Simulation summary

At the PET-OMat-S (machine-learned potential) level, Ni1 P3 Sn2 in Cm, no. 8 shows a bulk modulus of 67 GPa.